An O atom (bonded to 1 In, 2 Ga and 1 Zn; 3.79 Å from the defect) at an O vacancy holding one H (charge +1; as H on metal; the missing O was bonded to 3 Ga; nearest metals Ga at 1.6 Å, Ga at 2.1 Å, Ga at 2.7 Å, Ga at 2.8 Å and In at 3.3 Å) in a-InGaZnO$_4$ (cooling rate 3 K/ps) was studied in r2SCAN meta-GGA (remark: not checked against measurements; a learned potential made the glass; includes a lasting rearrangement of the glass; without the cell's charged background, about 0.2 eV higher per unit of positive charge; with the core hole its sign may differ), where its O 1s XPS binding energy shift (initial-state approximation) referenced to the mean of all O sites in the defect-free film equals 0.24 eV and its O 1s binding energy shift without final-state effects, relative to the same atom in the absence of the defect equals -0.15 eV.